Simulation summary

PBEsol run on MnCoAs4 (P2/m) finished: mean separation ⟨d⟩ between arsenic and its 4 closest neighbors = 2.397 Å
PBEsol run on ordered GaSb0.5As0.5 (Pmn2_1), 4 + 4 superlattice finished: mean separation ⟨d⟩ between arsenic and its 4 closest neighbors = 2.489 Å
r²SCAN run on MgCdSi2As2P2 (C2), 1 + 1 superlattice finished: mean separation ⟨d⟩ between arsenic and its 4 closest neighbors = 2.482 Å, mean separation ⟨d⟩ between phosphorus and its 4 closest neighbors = 2.419 Å
PBE run on ordered In0.5Ga0.25Al0.25Sb0.5As0.5 (Pm), 1 + 1 superlattice finished: mean separation ⟨d⟩ between arsenic and its 4 closest neighbors = 2.611 Å, mean separation ⟨d⟩ between antimony and its 4 closest neighbors = 2.767 Å